Mo2CoB2, (100) film, about 11 Å thick; mBEEF; work function Φ: 4.4 eV
LiVTiSe4 (Cm), (010) surface, 3.5 Å film; DFT (LDA) (remark: doubtful); work function Φ: 5.2 eV
NiGe, slab model of the (10-10) surface, about 10 Å thick; DFT (LDA); work function Φ: 4.7 eV
BiHfMg, slab model of the (100) surface, about 11 Å thick ({110} on the underlying tetragonal axes); DFT-PBEsol; work function Φ: 4.0 eV
Nb2Cu3Al (P63/mmc), (10-10) surface, 12.8 Å film; DFT-PBEsol; work function Φ: 4.1 eV
RhNbO4 (P2/c), (001) surface, 7.7 Å film; DFT-PBEsol; work function Φ: 5.7 eV
Sc3RuAg2 (P4/mmm), (110) surface, 6.9 Å film; AM05; work function Φ: 3.2 eV
tetragonal Nb5S4 (I4/m), (101)-oriented surface, 12.5 Å film; r2SCAN+SOC; work function Φ: 3.7 eV
V5Pd (C2/m), (010) surface, 9.1 Å film; DFT-HSE06; work function Φ: 3.6 eV
tetragonal Au3BaGe (I4mm), (100)-oriented surface, 7.1 Å film; r2SCAN+SOC; work function Φ: 3.5 eV
rhombohedral Ni2Se3 (R-3c), (0001)-oriented surface, 10.4 Å film; DFT (LDA); work function Φ: 5.2 eV
orthorhombic MoTa3 (Pmma), (100)-oriented surface, 9.2 Å film; SCAN+rVV10; work function Φ: 4.8 eV
RhNi4Al5 (P4/mmm), (110) surface, 6.1 Å film; DFT-HSE06; work function Φ: 4.8 eV
SnTe5, slab model of the (100) surface, about 11 Å thick; DFT-PBEsol; work function Φ: 5.0 eV
Mg2Tl (P-62m), (10-10) surface, 7.0 Å film; DFT (LDA); work function Φ: 4.0 eV
rhombohedral ZrScN2 (R-3m), (10-10)-oriented surface, 9.2 Å film; DFT-r2SCAN; work function Φ: 4.0 eV
Ti2C, slab model of the (100) surface, about 10 Å thick; HISS; work function Φ: 2.5 eV
tetragonal PdRu4Si5 (P4/mmm), (101)-oriented surface, 11.4 Å film; DFT (LDA); work function Φ: 5.1 eV
LaY4Al2, (11-20) film, about 8 Å thick (on the ordered crystal's own axes); DFT-HSE06; work function Φ: 3.4 eV
monoclinic TaCaBa2O6 (C2/m), (010)-oriented surface, 5.9 Å film; WC; work function Φ: 4.9 eV
monoclinic Bi6Y5La (C2/m), (010)-oriented surface, 20.0 Å film; DFT-PBEsol; work function Φ: 3.9 eV
orthorhombic Pt2YLa (Amm2), (010)-oriented surface, 11.5 Å film; DFT-r2SCAN; work function Φ: 3.2 eV
orthorhombic SnAuCa4N2 (Amm2), (110)-oriented surface, 7.1 Å film; r2SCAN+D3(BJ); work function Φ: 3.4 eV
Heusler InCu2Sm, (110)-oriented surface, 4.7 Å film; PBEsol+SOC (remark: not the ground state); work function Φ: 2.7 eV